{"compound": "Al2WO6", "space_group": "P-31m", "method": "HSE06 hybrid DFT", "calculated electronic band gap [eV]": 3.9}
{"compound": "GdO₃Sc", "space_group": "Pnma, No. 62", "method": "HSE06 hybrid DFT", "calculated electronic band gap [eV]": 6.2}
{"compound": "Bi₂NiS₅", "space_group": "P1̄, No. 2", "method": "r2SCAN+rVV10", "calculated electronic band gap [eV]": 0.1}
{"compound": "AuRe₃Se₄", "space_group": "P1̄, No. 2", "method": "HSE06 hybrid DFT", "calculated electronic band gap [eV]": 0.4}
{"compound": "LuBi2Pa3O12", "space_group": "C2/m", "method": "HSE06 hybrid DFT", "calculated electronic band gap [eV]": 4.4}
{"compound": "Tl2Ti2O7", "space_group": "Fd-3m", "method": "HSE06 with spin-orbit coupling", "calculated electronic band gap [eV]": 0.6}
{"compound": "BaFe₂O₃(OH)₂·9H₂O", "space_group": "P1̄, No. 2", "method": "HSE06+D3", "calculated electronic band gap [eV]": 4.6}
{"compound": "K₈Nb₅O₂₄Os₃", "space_group": "I4/mmm, No. 139", "method": "HSE06 hybrid DFT", "calculated electronic band gap [eV]": 0.5}
{"compound": "chalcopyrite N₂SnZn", "method": "HSE06 hybrid DFT", "calculated electronic band gap [eV]": 1.2}
{"compound": "AcBiOS₂", "space_group": "P4/nmm, No. 129", "method": "HSE06 with spin-orbit coupling", "calculated electronic band gap [eV]": 0.8}
{"compound": "Mn₂MoO₆", "space_group": "Pbcn, No. 60", "method": "HSE06 hybrid DFT", "calculated electronic band gap [eV]": 0.0}
{"compound": "Ga₂MgP₄Si", "space_group": "I4̄2m, No. 121", "method": "DD-RSH-CAM with spin-orbit coupling", "calculated electronic band gap [eV]": 2.3}
{"compound": "Ag₃O₄PdY", "space_group": "C2/c, No. 15", "method": "r2SCAN meta-GGA", "calculated electronic band gap [eV]": 0.3}
{"compound": "CuNiW₂", "space_group": "I4/mmm, No. 139", "method": "r2SCAN meta-GGA", "calculated electronic band gap [eV]": 0.0}
{"compound": "S₆Sn", "space_group": "P1̄, No. 2", "method": "HSE06 hybrid DFT", "calculated electronic band gap [eV]": 1.6}
{"compound": "Fe2InIrO6", "space_group": "P-3m1", "method": "HSE06 hybrid DFT", "calculated electronic band gap [eV]": 1.3}
{"compound": "GaN₂Ti", "space_group": "P6₃/mmc, No. 194", "method": "r2SCAN meta-GGA", "calculated electronic band gap [eV]": 0.3}
{"compound": "Cd₄Co₃Sn₃", "space_group": "Im3̄m, No. 229", "method": "r2SCAN meta-GGA", "calculated electronic band gap [eV]": 0.0}
{"compound": "CaGeO₃ perovskite", "space_group": "Pnma, No. 62", "method": "r2SCAN meta-GGA", "calculated electronic band gap [eV]": 2.9}
{"compound": "BaLa₂Ni₂O₁₂PbRu₂", "space_group": "R3̄, No. 148", "method": "r2SCAN meta-GGA", "calculated electronic band gap [eV]": 0.7}
{"compound": "GeS₄Sb₂", "space_group": "R3̄m, No. 166", "method": "G0W0 with spin-orbit coupling", "calculated electronic band gap [eV]": 0.7}
{"compound": "Co₂O₄V", "space_group": "Cm, No. 8", "method": "r2SCAN+U", "calculated electronic band gap [eV]": 0.2}
{"compound": "I₂PtSr₂", "space_group": "P3̄m1, No. 164", "method": "HSE06 hybrid DFT", "calculated electronic band gap [eV]": 2.1}
{"compound": "HfPtSe₆Te", "space_group": "P1, No. 1", "method": "r2SCAN+rVV10", "calculated electronic band gap [eV]": 0.3}
{"compound": "As₂Co₂O₅", "space_group": "P1̄, No. 2", "method": "r2SCAN+U", "calculated electronic band gap [eV]": 2.8}
{"compound": "Au₃BaGaS₄", "space_group": "Pna2₁, No. 33", "method": "r2SCAN meta-GGA", "calculated electronic band gap [eV]": 2.5}
{"compound": "Ba2FeCrO5", "space_group": "P-62m", "method": "r2SCAN+U", "calculated electronic band gap [eV]": 1.9}
{"compound": "B₆Hf₄Mg", "space_group": "P6̄m2, No. 187", "method": "r2SCAN meta-GGA", "calculated electronic band gap [eV]": 0.0}
{"compound": "F₅GaNi", "space_group": "Pnna, No. 52", "method": "r2SCAN+U", "calculated electronic band gap [eV]": 4.9}
{"compound": "CuEuO₂", "space_group": "R3̄m, No. 166", "method": "HSE06 hybrid DFT", "calculated electronic band gap [eV]": 2.0}
{"compound": "Bi₂ClO₄Pr", "space_group": "P4/mmm, No. 123", "method": "HSE06 hybrid DFT", "remark": "4f levels left out", "calculated electronic band gap [eV]": 2.2}
{"compound": "AlBiO₃", "space_group": "P2₁2₁2₁, No. 19", "method": "G0W0 with spin-orbit coupling", "calculated electronic band gap [eV]": 4.4}